First-principles data

| crystal | symmetry | system | method | remark | surface energy [J m-2] |
|---|---|---|---|---|---|
| Sr-åkermanite (MgSr2Si2O7) | P-421m, No. 113 | (101)-oriented surface | r2SCAN | - | 1.07 |
| lithium nickel phosphide LiNi2P2 | I4/mmm, No. 139 | (103)-oriented surface, no spin | r2SCAN | - | 0.96 |
| lanthanum tin oxide La4SnO8 | C2/m, No. 12 | (31-1)-oriented surface | r2SCAN+U+rVV10 | perhaps lowered by a distortion | 0.83 |
| Ba8Rh7SbF40 | P-1 | (11-1) surface | r2SCAN | perhaps lowered by a distortion | 0.50 |
| La-Pd-Bi compound La4Pd3Bi8 | P-4m2, No. 115 | (113)-oriented surface | r2SCAN+rVV10 | - | 0.92 |
| AuHf15C8N8(01-1) | P1, No. 1 | - | r2SCAN | - | 2.18 |
| TiCoNi2 | Amm2 | (011) surface | r2SCAN | - | 2.57 |
| N3S3F3(0001) | R-3, No. 148 | - | r2SCAN+rVV10 | - | 0.16 |
| In2AgAsSe2(33-1) | Cc, No. 9 | - | r2SCAN | - | 0.43 |
| hafnium zirconium molybdenum oxide HfZr3Mo8O32 | C2, No. 5 | (111)-oriented surface | r2SCAN | - | 0.65 |
| cadmium titanium oxide CdTi2O5 | Cmcm, No. 63 | (111)-oriented surface | r2SCAN | - | 0.91 |
| antiperovskite RhFe3N(100) | - | - | r2SCAN | - | 1.85 |
| β′-MoO3 | P21/c | (001) surface | r2SCAN | may be polar | 1.81 |
| palladium selenide Pd4Se | P-421c, No. 114 | (111)-oriented surface | r2SCAN | - | 1.21 |
| SnCdAg2Se3S(111) | Cm, No. 8 | - | r2SCAN+rVV10 | - | 0.49 |
| Cd4Te2SeS(102) | I-42m, No. 121 | - | r2SCAN+rVV10 | - | 0.41 |
| magnesium chromium selenide MgCr2Se4 | Fd-3m, No. 227 | (100)-oriented surface | r2SCAN | - | 0.65 |
| Heusler GaZrNi2(110) | Fm-3m, No. 225 | no spin | r2SCAN+rVV10 | - | 1.93 |
| In2CdGeN4(110) | Pmn21, No. 31 | - | r2SCAN | - | 1.40 |
| niobium carbide Nb5C2 | C2/c, No. 15 | (11-1)-oriented surface | LDA | - | 2.87 |
| wolframite-type MoMgO4(110) | P2/c, No. 13 | - | r2SCAN | - | 0.71 |
| HgCd4Se5 | P3m1 | (10-10) surface | r2SCAN+rVV10 | - | 0.40 |
| Cd-Al compound CdAl5 | P6/mmm, No. 191 | (11-20)-oriented surface | r2SCAN+rVV10 | perhaps lowered by a distortion | 0.57 |
| half-Heusler FeVSb(110) | - | - | r2SCAN | - | 1.48 |